{"formula": "monoclinic ZrO2", "sg": "No. 14", "case": "Zn_{Zr}, charge -1, spin 1/2, about C1 symmetry, nucleus: O with 1 Zn at 2.00 Å and 2 Zr at 2.02 to 2.08 Å, 2.72 Å from the atom with the most spin", "xc": "HSE06", "remark": "this charge is never the stable one", "isotropic ¹⁷O hyperfine coupling a [MHz]": -9.60, "axial ¹⁷O hyperfine coupling b (A∥ = a + 2b) [MHz]": -5.97, "quadrupole coupling eQVzz/h of ¹⁷O [MHz]": -1.84, "field-gradient asymmetry η": 0.72, "net spin on the atom (in its Voronoi cell) [electrons]": 0.033, "net s spin on the atom (in its PAW sphere) [electrons]": 0.001}
{"formula": "alpha-Al2O3", "sg": "No. 167", "case": "(Zr_{Al} + Cl_{O}) complex, charge 0, spin 1, about C1 symmetry, nucleus: O with 3 Al at 1.78 to 1.92 Å and 1 Zr at 2.11 Å, 2.11 Å from the atom with the most spin", "xc": "DD-PBE0 on HSE06 geometries", "remark": "the ground state is unsure", "isotropic ¹⁷O hyperfine coupling a [MHz]": -1.57, "axial ¹⁷O hyperfine coupling b (A∥ = a + 2b) [MHz]": 2.49, "net spin on the atom (in its Voronoi cell) [electrons]": 0.104}
{"formula": "HfZrO4", "sg": "Pc", "case": "Y on Zr's site next to a vacancy of O, polar orthorhombic phase, Hf and Zr in alternate (001) planes, charge +2, spin 1/2, on the O site with 1 Hf and 2 Zr at a mean 2.11 Å, about C1 symmetry, nucleus: O with 1 Zr at 2.13 Å, 2 Hf at 2.18 Å and 1 Y at 2.79 Å, 2.62 Å from the atom with the most spin", "xc": "DD-PBE0 on HSE06 geometries", "isotropic ¹⁷O hyperfine coupling a [MHz]": -7.96, "axial ¹⁷O hyperfine coupling b (A∥ = a + 2b) [MHz]": -6.06, "quadrupole coupling eQVzz/h of ¹⁷O [MHz]": -1.53, "net spin on the atom (in its Voronoi cell) [electrons]": 0.034}
{"formula": "MgO", "sg": "Fm-3m", "case": "B on Mg's site next to a vacancy of O, charge 0, spin 1/2, about Cs symmetry, nucleus: O with 6 Mg at 2.05 to 2.12 Å, 4.18 Å from the atom with the most spin, mean of 2 alike", "xc": "PBEsol on HSE06 geometries", "isotropic ¹⁷O hyperfine coupling a [MHz]": -23.4, "axial ¹⁷O hyperfine coupling b (A∥ = a + 2b) [MHz]": -2.01, "quadrupole coupling eQVzz/h of ¹⁷O [MHz]": -0.15, "net spin on the atom (in its Voronoi cell) [electrons]": 0.017}